First-principles data

## GdNb$_2$Mo$_2$H$_5$ in I4/mmm, tetragonal
r²SCAN results
E$_{form}$: -0.27 eV atom⁻¹

## La$_2$FeIrO$_6$ in P2$_1$/c, monoclinic
r2SCAN+U results
E$_{form}$: -2.59 eV atom⁻¹

## Rb$_2$HgTe in Fm$\bar{3}$m, cubic
r2SCAN+rVV10 results
E$_{form}$: -0.90 eV atom⁻¹

## Cr$_4$Ti$_4$N$_7$ in P4/mmm, tetragonal
r²SCAN results
E$_{form}$: -1.32 eV atom⁻¹

## SrCa$_2$SnS$_4$ in Pmn2$_1$, orthorhombic
r²SCAN results
E$_{form}$: -1.93 eV atom⁻¹

## MnTcO$_3$ in R32, rhombohedral
r2SCAN+U results
E$_{form}$: -1.85 eV atom⁻¹

## K$_2$NiPdF$_6$ in Fm$\bar{3}$m, cubic
GGA-PBE results
E$_{form}$: -2.02 eV atom⁻¹

## NbI3 in Pmmn
r2SCAN+D4 results
E$_{form}$: -0.62 eV atom⁻¹

## CuICl in Cm
r2SCAN+rVV10 results
E$_{form}$: -0.45 eV atom⁻¹

## CsLiCdTe$_2$ in P4$_2$/mmc, tetragonal
r2SCAN+rVV10 results
E$_{form}$: -1.07 eV atom⁻¹

## Nd(OH)$_3$·2H$_2$O in Pnma, orthorhombic
r2SCAN+rVV10 results
E$_{form}$: -1.58 eV atom⁻¹

## Na$_2$BaSi$_2$O$_6$ in P2$_1$, monoclinic
r²SCAN results
E$_{form}$: -2.86 eV atom⁻¹

## Hf2GeH4 in I4/mcm
GGA-PBE results
E$_{form}$: -0.26 eV atom⁻¹

## LaFe$_9$Si$_4$ in I4/mcm, tetragonal
r²SCAN results
E$_{form}$: -0.29 eV atom⁻¹

## Ba$_2$SbI in Fd$\bar{3}$m, cubic
r2SCAN+rVV10 results
E$_{form}$: -1.67 eV atom⁻¹

## VBeB$_2$ in Cmcm, orthorhombic
r²SCAN results
E$_{form}$: -0.54 eV atom⁻¹

## KFeThO$_4$ in P4/nmm, tetragonal
r2SCAN+U results
E$_{form}$: -2.72 eV atom⁻¹

## half-Heusler ThRhSb
r²SCAN results
E$_{form}$: -1.17 eV atom⁻¹

## ZrTa$_5$B$_4$C$_4$ in R$\bar{3}$m, rhombohedral
r²SCAN results
E$_{form}$: -0.77 eV atom⁻¹

## Si in Cmmm, orthorhombic, NM calculation
r²SCAN results
E$_{form}$: 0.07 eV atom⁻¹

## CrWO$_4$ in Immm, orthorhombic
r²SCAN results
E$_{form}$: -2.33 eV atom⁻¹

## InS in C2/m, monoclinic
GGA-PBE results
E$_{form}$: -0.52 eV atom⁻¹
expt.: InS (Pnnm): formation enthalpy = -133.9 kJ/mol (298 K)

## CdI2-type MnI$_2$
r2SCAN+U results
E$_{form}$: -0.86 eV atom⁻¹
expt.: formation enthalpy = -248 kJ/mol (298 K)

## Tl5Zn2F13 in Cmmm
r²SCAN results
E$_{form}$: -2.17 eV atom⁻¹